ωB97M-V//ωB97X-D3(BJ) gives the gas-phase dissociation InMeF(dmp)⁺ → InMeF⁺ + dmp (dmp: 3-dimethylaminopropyl) (remark: not checked against measurements) a dissociation energy at 0 K of 2.82 eV.
ωB97M-V//ωB97X-D3(BJ) predicts that the gas-phase dissociation GaMe3(NCMe)⁺ → GaMe3⁺ + MeCN (NCMe: acetonitrile) (remark: not checked against measurements) has a dissociation energy at 0 K of 1.46 eV.
ωB97M-V//ωB97X-D3(BJ) gives gas-phase V-atom loss from the V(OH)⁺ cation to form OH⁺ (remark: not checked against measurements; a ground state's spin is unsure) a dissociation energy at 0 K of 10.55 eV.
ωB97M-V//ωB97X-D3(BJ) predicts that Cl loss from YOCl⁺ to give YO⁺ in the gas phase (remark: not checked against measurements) has a dissociation energy at 0 K of 1.98 eV.
ωB97M-V//ωB97X-D3(BJ) predicts that the reaction ClF$_{4}$⁺(g) → ClF$_{3}$(g) + F⁺(g) (remark: not checked against measurements) has a dissociation energy at 0 K of 6.98 eV.
ωB97M-V//ωB97X-D3(BJ) predicts that the gas-phase dissociation GeH3(CF3)⁻ → GeH2(CF3) + H⁻ (remark: not checked against measurements; the ion is at best metastable) has a dissociation energy at 0 K of 2.49 eV.
ωB97M-V//ωB97X-D3(BJ) gives the gas-phase dissociation NH2I⁻ (in loosely held pieces) → NH2⁻ + I (remark: not checked against measurements) a dissociation energy at 0 K of 2.60 eV.
ωB97M-V//ωB97X-D3(BJ) predicts that the gas-phase dissociation SiMe2(SMe)⁺ → SiMe(SMe)⁺ + CH3 (remark: not checked against measurements) has a dissociation energy at 0 K of 4.12 eV.